- K2VS2F [P-3m1]: DFT (r2SCAN) (remark: the magnetic order is undecided) total magnetic moment per atom 0.3 Bohr magnetons per atom
- SrSi<sub>6</sub>N<sub>8</sub> [Imm2, no. 44]: DFT (r2SCAN) total magnetic moment per atom 0.0 Bohr magnetons per atom
- Ga<sub>7</sub>AlAs<sub>8</sub> [F-43m, no. 216]: hybrid DFT (HSE06) total magnetic moment per atom 0.0 Bohr magnetons per atom
- Sr<sub>7</sub>Al<sub>16</sub>GeSi<sub>16</sub>O<sub>64</sub> [P1, no. 1]: DFT (r2SCAN) total magnetic moment per atom 0.0 Bohr magnetons per atom
- olivine-type Mn<sub>2</sub>SiS<sub>4</sub> [Pnma, no. 62]: DFT (r2SCAN) total magnetic moment per atom 0.0 Bohr magnetons per atom
- Li<sub>3</sub>Sr<sub>2</sub>Sn<sub>5</sub> [Ibam, no. 72]: DFT (r2SCAN) total magnetic moment per atom 0.0 Bohr magnetons per atom
- hexagonal Na3Sb [P63/mmc]: r2SCAN+rVV10 total magnetic moment per atom 0.0 Bohr magnetons per atom
- BaCuSn3 [I4mm]: r2SCAN+rVV10 total magnetic moment per atom 0.0 Bohr magnetons per atom
- VCl<sub>3</sub>·6H<sub>2</sub>O [P2<sub>1</sub>/c, no. 14]: r2SCAN+rVV10 (remark: the magnetic order is undecided) total magnetic moment per atom 0.1 Bohr magnetons per atom
- Tl<sub>2</sub>ZnCl<sub>8</sub> [C2/m, no. 12]: r2SCAN+rVV10 total magnetic moment per atom 0.0 Bohr magnetons per atom
- La<sub>2</sub>Pt<sub>4</sub>In<sub>3</sub> [C2/m, no. 12]: DFT (r2SCAN) total magnetic moment per atom 0.0 Bohr magnetons per atom
- SrLaPt [Pmmn, no. 59]: DFT (r2SCAN) total magnetic moment per atom 0.0 Bohr magnetons per atom
- Ag<sub>40</sub>BiSb<sub>7</sub>S<sub>32</sub> [Cm, no. 8]: r2SCANh total magnetic moment per atom 0.0 Bohr magnetons per atom
- Cd<sub>8</sub>Te<sub>7</sub>Se [F-43m, no. 216]: r2SCAN+rVV10 total magnetic moment per atom 0.0 Bohr magnetons per atom
- SrMgZr<sub>7</sub>O<sub>16</sub> [P1, no. 1]: r2SCAN0 total magnetic moment per atom 0.0 Bohr magnetons per atom
- CoNiAs<sub>2</sub> [P-3m1, no. 164]: DFT (r2SCAN) (remark: the magnetic order is undecided) total magnetic moment per atom 0.0 Bohr magnetons per atom
- Sn2Sb2Te5 [P-3m1]: r2SCAN+rVV10 total magnetic moment per atom 0.0 Bohr magnetons per atom
- Ba<sub>2</sub>AlGe<sub>2</sub> [C2/m, no. 12]: DFT (r2SCAN) (remark: the magnetic order is undecided) total magnetic moment per atom 0.1 Bohr magnetons per atom
- Pd<sub>5</sub>Sn [Cmme, no. 67]: DFT (r2SCAN) total magnetic moment per atom 0.0 Bohr magnetons per atom
- Zn<sub>4</sub>B<sub>6</sub>O<sub>13</sub> [I-43m, no. 217]: DFT (r2SCAN) total magnetic moment per atom 0.0 Bohr magnetons per atom
- Cu<sub>3</sub>Ge [P6<sub>3</sub>/mmc, no. 194]: DFT (PBEsol) total magnetic moment per atom 0.0 Bohr magnetons per atom
- Ti<sub>2</sub>PbC MAX phase: r2SCAN+rVV10 total magnetic moment per atom 0.0 Bohr magnetons per atom
- Pb31VSe32 [Pm-3m]: DFT-LDA total magnetic moment per atom 0.0 Bohr magnetons per atom
- Zr<sub>4</sub>NbC<sub>5</sub> [R-3m, no. 166]: DFT (r2SCAN) total magnetic moment per atom 0.0 Bohr magnetons per atom
- Cr8O21 [P-1]: DFT (r2SCAN) total magnetic moment per atom 0.0 Bohr magnetons per atom
- Li3FeCr2O6 [C2/m]: r2SCAN+U total magnetic moment per atom 0.0 Bohr magnetons per atom
- TmCoGe<sub>2</sub> [Cmcm, no. 63]: DFT (r2SCAN) (remark: 4f moments left out) total magnetic moment per atom 0.0 Bohr magnetons per atom
- BaIrIn<sub>2</sub> [Cmcm, no. 63]: DFT (r2SCAN) total magnetic moment per atom 0.0 Bohr magnetons per atom
- Ti3Co4Ga [R-3m]: DFT (r2SCAN) total magnetic moment per atom 0.4 Bohr magnetons per atom
- CaPt3Ga2 [P6/mmm]: DFT (r2SCAN) total magnetic moment per atom 0.0 Bohr magnetons per atom
- orthorhombic CuRbTe3Zr [Cmcm, #63]: r2SCAN+rVV10 total magnetic moment per atom 0.0 Bohr magnetons per atom
- Th<sub>2</sub>Al<sub>3</sub>Si<sub>4</sub> [Cmce, no. 64]: DFT (r2SCAN) total magnetic moment per atom 0.0 Bohr magnetons per atom